First-principles data

At the binary-encounter-Bethe (BEB) theory on G0W0 levels//ωB97X-D3(BJ) level, gaseous GeN (name: germanium mononitride) (remark: not checked against measurements) shows a total cross section for ionization by electron impact at 70 eV of 5.69 Å², a total cross section for ionization by electron impact at 100 eV of 5.37 Å², a total cross section for ionization by electron impact at 200 eV of 4.09 Å², a total cross section for ionization by electron impact at 500 eV of 2.32 Å² and a total cross section for ionization by electron impact at 1000 eV of 1.39 Å².
According to rev-vdW-DF2, the loss of one H atom from adsorbed RhH(CO)₄ to the Rh(111) surface, leaving Rh(CO)₄* and H* (remark: this method missed its lab check; it probably has a faster way to split) has a transition-state energy relative to the gas-phase reactant of -3.70 eV.
At the rev-vdW-DF2 level, an ordered monolayer of the carboxylic acid C12H24O2 (R-COOH → RCOO* + H*, R = undecyl, H* on a surface anion) on pristine (110) surface of rutile SnO₂ (4.66 molecules per nm², 2 per cell) (remark: this kind of calculation missed its lab check; sensitive to the slab's thickness; such tilts were far too large; not every molecule is bonded to the surface; protons moved, so the layer isn't quite the equation's product) shows an average cant angle of the tails, measured from the surface normal of 33.5 deg.
At the r2SCAN level, indium diffusion by exchange with a vacancy in MoP (P-6m2) (on Mo's site, paired with a vacancy of Mo) (remark: a structure wasn't relaxed in its final electronic state) shows a QTAIM (Bader) net atomic charge of In at the saddle point of 0.98 e, a magnetic moment of In at the transition state of 0.01 μ_B, a relaxation volume ΔV_rel at the transition state of 14.7 Å³, a nearest indium-phosphorus distance at the transition state of 2.57 angstrom and a nearest indium-molybdenum distance at the transition state of 3.13 angstrom.
According to r2SCAN, a selenium-for-oxygen substitution (Se_O) in β-Ga₂O₃ (on the O site with 4 Ga neighbours at a mean 2.01 Å, net spin 0 μB at charge +4 and 1 μB at charge +3, in a metastable form at charge +3) (remark: it has rearranged away from the named sites; one charge is never the lowest (negative U); an unsure charge correction; this method missed its lab check) has a (4+/3+) level relative to the valence band maximum of 1.28 eV and a (4+/3+) level's depth below the conduction band minimum of 1.74 eV.
According to HISS, the zinc–vacancy complex (Zn_Ga–V_N) in α-GaN (net spin 0 μB at charge +2 and 1 μB at charge +1) (remark: one charge is never the lowest (negative U); such values missed their lab check) has a 0 K emission peak width (FWHM) for capture of a CBM electron by the +2 charge state of 0.42 eV.
According to r2SCAN+rVV10, the etch step (*Ge)(*Si)GeH2 + H(g) → (*Ge)GeH3 + *Si• (H• breaking the Ge-Si back bond, from the Ge side; once the site has reacted with 1 H2) on Si₀.₅Ge₀.₅(100)-2×1 with one H saturating the dangling bond of each dimer atom (at a site with one Ge that starts bonded to H at 1.53, H at 1.54, Si at 2.39 and Ge at 2.43 Å, whose 2.39 Å bond breaks, 1.22 nm² cell) (remark: one random arrangement of the alloy) has a change in outward dipole moment per cell from the initial surface to the adsorbed products of -0.02 e Å.
According to RPBE//rev-vdW-DF2, SiH(CH₃)₃(a) → SiH(CH₃)₂(a) + CH₃(a) on iodine-precovered molybdenum (110) at 5.3 I nm⁻² (1.12 nm² cell) (remark: the barrier may be too high, as the path starts above the reactants' lowest state; the layer rearranges into a higher form than its reference, and a lower one may exist; only an estimate, as no saddle converged; the reactant is unbound in this method, so this means little) has an E_a from the adsorbed reactant of 2.45 eV.
At the r2SCAN+rVV10 level, antipolar orthorhombic (Pbca) Hf0.5Zr0.5O2 with Se on 3.12% of the anion sites (stress-free, one quasi-random Hf16Zr16O62Se2 cell) (remark: not checked against measurements) shows a shortest cell edge in the pseudocubic setting of 5.063 angstrom, a median of the three pseudocubic lattice parameters of 5.094 angstrom and a maximum pseudocubic lattice parameter of 5.282 angstrom.
At the rev-vdW-DF2 level, 6-layer WSe₂ stacked as AbA BcB CaC AbA CaC AbA (anion sites upper case, cation sites lower case) (sites lettered from the bottom, anions in capitals) (remark: not checked against measurements; sensitive to the choice of valence shells) shows a Δz between the facing atomic planes of layers 1 and 2 (bottom layer = 1) of 3.182 angstrom, a Δz between the facing atomic planes of layers 2 and 3 (bottom layer = 1) of 3.183 angstrom, a Δz between the facing atomic planes of layers 3 and 4 (bottom layer = 1) of 3.184 angstrom, a Δz between the facing atomic planes of layers 4 and 5 (bottom layer = 1) of 3.183 angstrom and a Δz between the facing atomic planes of layers 5 and 6 (bottom layer = 1) of 3.183 angstrom.
According to r2SCAN molecular dynamics, the recoil ejection of Zr from the surface of initially bare monoclinic ZrO2(-111), then modified (O replaced by 2 Cl: 3.0 per nm²) (kick along the outward normal to the Zr atom, which has 4 Zr-O and 2 Zr-Cl bonds to the surface and lies 2.35 Å below the highest atom, 1.33 nm² cell at 0 K, one trajectory after a recoil of 20.5 eV, the departing fragment being the kicked atoms with any ligands that hung on them, less any that have broken away) (remark: may be off, as the trajectory didn't conserve energy well) has a surface-normal kinetic energy of the escaping fragment at 112.32 fs of 0.28 eV, a surface-normal kinetic energy of the escaping fragment at 172.08 fs of 0.56 eV, a surface-normal kinetic energy of the escaping fragment at 208.84 fs of 1.16 eV, a surface-normal kinetic energy of the escaping fragment at 244.15 fs of 0.79 eV and a surface-normal kinetic energy of the escaping fragment at 285.1 fs of 0.80 eV.
At the r2SCAN level, Cl at a vacancy of W near W on Si's site in W₅Si₃ (I4/mcm) (replacing one 8h Si atom) shows a Δr(Cl, nearest ideal W site) of 0.68 angstrom.
According to B3LYP-D4/C-PCM, the second intermediate in the aqueous oxidation of the Ge-Si bond of GeH2(SiH3)-SiH3 (a cluster model of SiGe) by HO2⁻ (4 further explicit waters, etchant at 1 mol/L, multistep oxidation; at this point: with the bond broken and nothing in its place) has a length of the Ge–Si bond to the leaving group of 4.131 angstrom.
According to HSE06, an antimony antisite on the gallium site (Sb_Ga) in zinc-blende GaSb (F-43m) (in its lowest form at each charge) (remark: a charge isn't stable at this strain; not checked against measurements) has a (+1/0) charge transition level above the VBM at +1.5% hydrostatic volume change of 0.619 eV and a CTL (+1/0) referenced to the valence band edge, +2% in-plane biaxial strain on (001) of 0.459 eV.
According to r2SCAN on r2SCAN+rVV10 geometries, an O atom (bonded to C and P; one of 3 alike) of intact adsorbed PO(OMe)3 on pristine Cu(111) (coverage 1.14 per nm²) (remark: the hole is probably overscreened in this small cell; a charge-transfer final state, so the main line may lie higher) has a Q_Bader of O (final state, incl. core-hole charge) of -0.80 e and an adsorbate Bader electron gain in the core-hole state (overstates charge transfer) of 0.47.
At the r2SCAN-D4/SMD//B3LYP-D4 with no outer waters level, the aqueous equilibrium [La(H2O)9]³⁺ + Br⁻ ⇌ [LaBr(H2O)7]²⁺ + 2 H2O (remark: the same calculation in ωB97M-V/SMD missed its lab check; the method's mean absolute error on like measurements is 10.1 log units) shows a log10 of the complex formation constant at 25 °C of 0.6.
At the G0W0@ωB97X-D3(BJ)//ωB97X-D3(BJ) level, gaseous SiCpF (name: (cyclopentadienyl)fluorosilicon) shows an E_B of occupied level 7 (numbered from the HOMO, degenerate levels grouped) of 17.5 eV, an E_B of occupied level 8 (numbered from the HOMO, degenerate levels grouped) of 17.9 eV and an E_B of occupied level 9 (numbered from the HOMO, degenerate levels grouped) of 18.4 eV.
At the r2SCAN+rVV10 level, one adsorbed Ag atom on the bare (110) surface of NiAl shows a distance to the closest Ni atom at the transition state for the easiest surface hop of 2.45 angstrom, an adatom height at the transition state of the easiest hop, relative to the clean surface's outermost atom of 1.98 angstrom, a q_Bader at the saddle point of the easiest hop of -0.24 e and an adatom spin moment magnitude (Hirshfeld) at the lowest-barrier hopping saddle point of 0.00 μ_B.
According to PBE0-D3(BJ), the gas-phase reaction Ca(Me-amd)2 + H2O → Ca(OH)(Me-amd) + HMe-amd (Me-amd: N,N'-dimethylacetamidinato) (remark: not checked against measurements) has an entropy change of the reaction at 298 K and 1 bar of 47 J/(mol K).
At the RPBE//rev-vdW-DF2 level, CH₂N/ScSi(010) (Sc/Si-terminated, axis convention c < a < b) (remark: the same calculation in rev-vdW-DF2 missed its lab check) shows a ΔE_f (vs. CH₄(g), NH₃(g), H₂(g)) of 1.45 eV.
According to RPBE//rev-vdW-DF2, Al(CH₃)₂Cl/RuAl(110) with mixed Al/Ru termination (remark: the same calculation in rev-vdW-DF2 missed its lab check on binding energies; some starts fell apart, so it may be short-lived) has a harmonic Gibbs free energy of adsorption at 10 Pa and 200 °C of 0.53 eV, a harmonic Gibbs free energy of adsorption at 10 Pa and 300 °C of 0.80 eV and a harmonic Gibbs free energy of adsorption at 10 Pa and 400 °C of 1.07 eV.
According to ωB97X-D3(BJ), the gas-phase reaction WCl5 + Si(OH)(OSiH3)3 → W(OH)Cl4 + SiCl(OSiH3)3 (second reactant: a molecular model of a lone silanol; surface modeled: silica) has an entropy change of the reaction at 298 K and 1 bar of 7.3 J/(mol K).
According to PBEsol on r2SCAN geometries, an extra Co atom in amorphous Ta3N5 (charge +1, Fermi level at mid-gap, mean over cells' lowest sites) (remark: not checked against measurements; a learned potential made the glass; the glass settled further in some cells) has a formation energy in the Co-rich limit (bulk Co reference) of -0.43 eV and an incorporation energy relative to an isolated Co atom of -6.25 eV.
At the r2SCAN + T-matrix and Boltzmann transport level, a chromium-for-aluminum substitution (Cr_Al) in wurtzite AlN (neutral, 3 unpaired electrons, 1e20 defects/cm³) (remark: this method missed its lab check; leaves out scattering by the defect's spin or reorientation) shows an average phonon-defect scattering rate at 2 THz due to force-constant changes only of 1.8 ns⁻¹, an average phonon-defect scattering rate at 3 THz due to force-constant changes only of 13 ns⁻¹, an average phonon-defect scattering rate at 4 THz due to force-constant changes only of 67 ns⁻¹, an average phonon-defect scattering rate at 6 THz due to force-constant changes only of 110 ns⁻¹, an average phonon-defect scattering rate at 8 THz due to force-constant changes only of 63 ns⁻¹ and an average phonon-defect scattering rate at 12 THz due to force-constant changes only of 30 ns⁻¹.